Computed values

rocksalt MgO, Ga$_\text{Mg}$–B$_\text{Mg}$ center, charge state 0, Cs symmetry by PBEsol at r2SCAN's lattice → average distance between the defect B atom and 2 neighboring O atoms 1.384 Å